Computed values

compound  symmetry  system  method  remark  calculated energy gap [eV]
SnGe4  C2/m  (100) surface, 18.2 Å film, hydrogen-capped  PBE  doubtful: the gap is so narrow that the bands may be crossed or inverted  0.0